DFT results

HSE12 run on Mo3Ru4Al [Cmmm], with the lattice vectors of Ta3Ru4Al finished: computed energy gap = 0.00 eV
r2SCAN run on PtAu2Cu9 [P-3m1] finished: theoretical density = 12.52 g/cm^3, average nearest-neighbour interatomic distance = 2.607 Å, a-axis lattice constant = 5.254 Å, cell length c = 6.439 Å, average nearest-neighbor distance at the 12-coordinate Pt site = 2.613 Å
HSEsol run on K2GaBC2 [C2/m] finished: computed energy gap = 0.00 eV
PBEsol run on Sr2AlO3H [I4mm], -1.5% biaxial strain in the (110) plane finished: computed minimum direct energy gap = 4.513 eV